Simulation summary

Calculations on triclinic Y₃AuO₆ [P1̄] with r2SCAN meta-GGA yield a mean Y on-site force constant of 226 N/m, a mean Au on-site force constant of 464 N/m and a mean O on-site force constant of 187 N/m.

Calculations on monoclinic AgSiF₅ [C2/c] with r2SCAN meta-GGA yield a mean Ag on-site force constant of 51 N/m, a mean Si on-site force constant of 613 N/m and a mean F on-site force constant of 193 N/m.

With r2SCAN+rVV10, we obtain for orthorhombic Sn₂(BF₄)F₃ [Pnma] a mean Sn on-site force constant of 167 N/m, a mean B on-site force constant of 581 N/m and a mean F on-site force constant of 161 N/m.

Calculations on rhombohedral Ni₂HfSnO₆ [R3] with r2SCAN+U yield a mean Ni on-site force constant of 192 N/m, a mean Hf on-site force constant of 355 N/m, a mean Sn on-site force constant of 415 N/m and a mean O on-site force constant of 213 N/m.

Calculations on monoclinic Ca₄SiN₄ [P2₁/c] with r2SCAN meta-GGA yield a mean Ca on-site force constant of 136 N/m, a mean Si on-site force constant of 457 N/m and a mean N on-site force constant of 205 N/m.

With r2SCAN+rVV10, we obtain for GeSbS [Pnna] a mean Ge on-site force constant of 202 N/m, a mean Sb on-site force constant of 125 N/m and a mean S on-site force constant of 135 N/m.

With r2SCAN meta-GGA, we obtain for tetragonal KNaNdTaO₅ [P4/nmm] a mean K on-site force constant of 30 N/m, a mean Na on-site force constant of 77 N/m, a mean Nd on-site force constant of 195 N/m, a mean Ta on-site force constant of 692 N/m and a mean O on-site force constant of 204 N/m.

With r2SCAN+rVV10, we obtain for orthorhombic MgZnTe₂ [Pmn2₁] a mean Mg on-site force constant of 85 N/m, a mean Zn on-site force constant of 82 N/m and a mean Te on-site force constant of 108 N/m.

With r2SCAN meta-GGA, we obtain for monoclinic K₃VO₃S [P2₁/m] a mean K on-site force constant of 38 N/m, a mean V on-site force constant of 746 N/m, a mean O on-site force constant of 225 N/m and a mean S on-site force constant of 108 N/m.

Calculations on rhombohedral K₅AgBi₂ [R3̄m] with r2SCAN+rVV10 yield a mean K on-site force constant of 22 N/m, a mean Ag on-site force constant of 60 N/m and a mean Bi on-site force constant of 58 N/m.

Calculations on NaUI4Cl2 [C2] with r2SCAN+U yield a mean Na on-site force constant of 17 N/m, a mean U on-site force constant of 250 N/m, a mean I on-site force constant of 50 N/m and a mean Cl on-site force constant of 59 N/m.

With r2SCAN meta-GGA, we obtain for rock-salt TbN a mean Tb on-site force constant of 201 N/m and a mean N on-site force constant of 137 N/m.

With r2SCAN+U, we obtain for Mg2NbMoO6 [R3] a mean Mg on-site force constant of 159 N/m, a mean Nb on-site force constant of 457 N/m, a mean Mo on-site force constant of 363 N/m and a mean O on-site force constant of 207 N/m.

With r2SCAN+rVV10, we obtain for CaIn2Te4 [I422] a mean Ca on-site force constant of 21 N/m, a mean In on-site force constant of 117 N/m and a mean Te on-site force constant of 83 N/m.

With r2SCAN meta-GGA, we obtain for tetragonal MoB a mean Mo on-site force constant of 302 N/m and a mean B on-site force constant of 210 N/m.

Calculations on rhombohedral AcSI [R3̄m] with r2SCAN+rVV10 yield a mean Ac on-site force constant of 122 N/m, a mean S on-site force constant of 102 N/m and a mean I on-site force constant of 40 N/m.

With r2SCAN meta-GGA, we obtain for Ca6ZrO8 [Fm-3m] a mean Ca on-site force constant of 146 N/m, a mean Zr on-site force constant of 388 N/m and a mean O on-site force constant of 144 N/m.

Calculations on tetragonal CuCoAlO₄ [P4₁22] with r2SCAN+U yield a mean Cu on-site force constant of 307 N/m, a mean Co on-site force constant of 212 N/m, a mean Al on-site force constant of 300 N/m and a mean O on-site force constant of 235 N/m.

Calculations on SrLu2O4 [Fd-3m] with r2SCAN meta-GGA yield a mean Sr on-site force constant of 151 N/m, a mean Lu on-site force constant of 238 N/m and a mean O on-site force constant of 160 N/m.

Calculations on ZnS [P3m1] with r2SCAN meta-GGA yield a mean Zn on-site force constant of 113 N/m and a mean S on-site force constant of 156 N/m.

With r2SCAN+rVV10, we obtain for tetragonal AgMgZn₂Se₄ [I4̄2m] a mean Ag on-site force constant of 69 N/m, a mean Mg on-site force constant of 90 N/m, a mean Zn on-site force constant of 96 N/m and a mean Se on-site force constant of 119 N/m.

With r2SCAN meta-GGA, we obtain for rutile-type RhO₂ a mean Rh on-site force constant of 549 N/m and a mean O on-site force constant of 281 N/m.

Calculations on chrysoberyl (BeAl₂O₄) with r2SCAN meta-GGA yield a mean Be on-site force constant of 294 N/m, a mean Al on-site force constant of 344 N/m and a mean O on-site force constant of 314 N/m.

With r2SCAN meta-GGA, we obtain for triclinic CuIrF₆ [P1̄] a mean Cu on-site force constant of 193 N/m, a mean Ir on-site force constant of 769 N/m and a mean F on-site force constant of 153 N/m.

With r2SCAN+U, we obtain for tetragonal Mg₁₄MnVO₁₆ [P4/mmm] a mean Mg on-site force constant of 184 N/m, a mean Mn on-site force constant of 194 N/m, a mean V on-site force constant of 293 N/m and a mean O on-site force constant of 193 N/m.

With r2SCAN+U, we obtain for tetragonal BaSr₂CoO₅ [I4/mcm] a mean Ba on-site force constant of 86 N/m, a mean Sr on-site force constant of 112 N/m, a mean Co on-site force constant of 471 N/m and a mean O on-site force constant of 147 N/m.

Calculations on trigonal BaMg₂FeH₈ [P3̄m1] with r2SCAN meta-GGA yield a mean Ba on-site force constant of 83 N/m, a mean Mg on-site force constant of 98 N/m, a mean Fe on-site force constant of 516 N/m and a mean H on-site force constant of 79 N/m.

With r2SCAN+U, we obtain for monoclinic SrCoAs₂O₇ [P2₁/c] a mean Sr on-site force constant of 98 N/m, a mean Co on-site force constant of 176 N/m, a mean As on-site force constant of 785 N/m and a mean O on-site force constant of 269 N/m.

Calculations on triclinic ZnInGaTe₂Se₂ [P1] with r2SCAN+rVV10 yield a mean Zn on-site force constant of 89 N/m, a mean In on-site force constant of 130 N/m, a mean Ga on-site force constant of 138 N/m, a mean Te on-site force constant of 115 N/m and a mean Se on-site force constant of 119 N/m.

Calculations on trigonal YCu₃S₃ [P3̄1m] with r2SCAN meta-GGA yield a mean Y on-site force constant of 128 N/m, a mean Cu on-site force constant of 50 N/m and a mean S on-site force constant of 133 N/m.

Calculations on rhombohedral La₆TeO₁₂ [R3̄] with r2SCAN meta-GGA yield a mean La on-site force constant of 203 N/m, a mean Te on-site force constant of 628 N/m and a mean O on-site force constant of 149 N/m.

Calculations on LiSmEu2O4 [Pnma] with r2SCAN meta-GGA yield a mean Li on-site force constant of 104 N/m, a mean Sm on-site force constant of 220 N/m, a mean Eu on-site force constant of 112 N/m and a mean O on-site force constant of 111 N/m.